According to PBEsol, from the optical spectrum, Sc₁₂Co₅Al in Immm (wavelength: 633, thickness: 10) has a plasma energy of the free electrons of 1.42 eV.
At the r2SCAN+rVV10, from the optical spectrum level, Cs₆ScS₄ in P6₃mc shows a plasma energy of the free electrons of 0.63 eV.
At the r2SCAN, from the optical spectrum level, HoAlGe in Cmcm shows a plasma energy of the free electrons of 4.25 eV.
At the r2SCAN, from the optical spectrum level, GaNb4Se8 in F-43m shows a plasma energy of the free electrons of 0.95 eV.
At the r2SCAN, from the optical spectrum level, Mn2Ni5Ge in Pbam shows a plasma energy of the free electrons of 3.93 eV.
According to r2SCAN, from the optical spectrum, Sc5Sn3 in P63/mcm has a plasma energy of the free electrons of 1.67 eV.
At the r2SCAN, from the optical spectrum level, WAl₄ in Cm shows a plasma energy of the free electrons of 2.25 eV.
At the r2SCAN, from the optical spectrum level, Hf5Si4 in P41212 shows a plasma energy of the free electrons of 2.27 eV.
At the r2SCAN, from the optical spectrum level, RhIr₂Te₆ in C2/m shows a plasma energy of the free electrons of 2.31 eV.
At the r2SCAN+rVV10, from the optical spectrum level, ScNi2Al in Fm-3m shows a plasma energy of the free electrons of 5.42 eV.
At the r2SCAN, from the optical spectrum level, Mg₂Pd₃In₃ in P6₃/mcm shows a plasma energy of the free electrons of 4.69 eV.
At the r2SCAN, from the optical spectrum level, YZr₂Sn in Cmcm shows a plasma energy of the free electrons of 1.93 eV.
According to r2SCAN, from the optical spectrum, Th2SeI2 in R-3m has a plasma energy of the free electrons of 3.22 eV.
According to r2SCAN, from the optical spectrum, Pu₂ZnGa₃ in P6/mmm has a plasma energy of the free electrons of 3.76 eV.
At the r2SCAN, from the optical spectrum level, NiAs-type TiSb in P63/mmc shows a plasma energy of the free electrons of 2.17 eV.
According to r2SCAN, from the optical spectrum, Nb₄Co₄Si₇ in I4/mmm has a plasma energy of the free electrons of 2.39 eV.
According to r2SCAN, from the optical spectrum, CuNbTe₂ in P2₁/m has a plasma energy of the free electrons of 2.04 eV.
At the r2SCAN, from the optical spectrum level, Ti2V2C3 in C2/m shows a plasma energy of the free electrons of 3.42 eV.
At the r2SCAN, from the optical spectrum level, Bi₆NbO₁₂ in R3̄ shows a plasma energy of the free electrons of 1.48 eV.
According to r2SCAN, from the optical spectrum, Ta₅Ge₃ in I4/mcm has a plasma energy of the free electrons of 2.55 eV.
According to r2SCAN+rVV10, from the optical spectrum, Sr₂Au₃As in Imm2 has a plasma energy of the free electrons of 3.65 eV.
At the r2SCAN, from the optical spectrum level, Tm₂Au₂Sn in P4₂/mnm shows a plasma energy of the free electrons of 3.26 eV.
At the PBEsol, from the optical spectrum level, Pd5InAl2 in I4/mmm (wavelength: 633, thickness: 10) shows a plasma energy of the free electrons of 5.91 eV.
At the r2SCAN, from the optical spectrum level, Ca4In3Ge4 in C2/m shows a plasma energy of the free electrons of 2.77 eV.